Calculations on zincblende Sn0.5Ge0.5 with DFT-LDA (remark: doubtful) yield a density of states within about 0.2 eV of the Fermi level of 0.076 states/eV per atom.

Calculations on ZrSi3C2Ge2 in P3m1, trigonal with GGA-PBE yield a density of states within about 0.2 eV of the Fermi level of 0.319 states/eV per atom.

Calculations on Pd2Si in P63/mmc with r2SCAN meta-GGA yield a density of states within about 0.2 eV of the Fermi level of 0.419 states/eV per atom.

With DFT-LDA, we obtain for ordered Hf0.25Ti0.75Si in Pmmm, orthorhombic (under 2.5 GPa) a density of states within about 0.2 eV of the Fermi level of 0.483 states/eV per atom.